DFT results

Formula & Symmetry & System & Theory & Remark & Result & observed \\
\hline
BiCuPdO4 & No. 15 & - & r2SCAN+rVV10 & the magnetic order is undecided & largest local moment 0.22 μ_B; spontaneous magnetization 0.04 T; magnitude of the spin polarization at the Fermi level 51 %; energy change from FM to the most stable non-FM ordering 2 meV per magnetic atom & - \\
Mn2OCl2 & No. 70 & - & r2SCAN+U & - & largest local moment 4.09 μ_B; spontaneous magnetization 0.00 T; energy change from FM to the most stable non-FM ordering -62.8 meV per magnetic atom & - \\
ZnCo2S4 & Pnma & - & HSE06 & - & calculated min. direct gap 0.66 eV & - \\
Na2Se & P4/nmm & no spin & PBE & - & calculated VBM–CBM gap 1.57 eV & - \\
Fe3Al2Si3 & No. 2 & - & r2SCAN & - & net spin moment 0.00 μ_B/atom & - \\
Mg2Ge3O6(OH)4 & No. 1 & - & PBEsol, at 300 K with vibrations & - & V(300 K) from PBEsol including phonons 8.29 Å^3/atom & - \\
MgCN2 & No. 194 & - & HSE06 & - & calculated VBM–CBM gap 5.04 eV & - \\
LiZn2AlS4 & Pmn21 & - & G0W0 with the Wannier-Mott model (from r2SCAN) & - & G0W0-BSE energy of the first direct exciton 4.64 eV & - \\
Li10Ge5IrO18 & C2 & - & r2SCAN & - & ΔE_f -1.91 eV atom⁻¹ & - \\
CoB & No. 191 & - & r2SCAN & - & calculated VBM–CBM gap 0.00 eV & CoB (Pnma): band gap = 0 eV (a metal, no gap) \\
LiTiF5 & No. 85 & - & r2SCAN+rVV10 & - & net spin moment 0.00 μ_B/atom & - \\
CuCo(CN)2 & Cc & - & r2SCAN & - & calculated density 3.33 g/cm³; atomisation energy per atom 5.19 eV atom⁻¹ & - \\
KNi2AlO6 & No. 162 & - & r2SCAN+rVV10 & - & average volume per atom 12.8 Å^3/atom & - \\
cubic perovskite RbCoF3 & - & - & r2SCAN+U & - & calculated VBM–CBM gap 3.91 eV & - \\
Cs2PbSn & No. 59 & - & mBJ & - & calculated TB-mBJ direct–fundamental bandgap difference ΔE_g 0.09 eV & - \\
K2Ba(O2)2 & No. 72 & - & HSE06 & - & calculated VBM–CBM gap 4.73 eV & - \\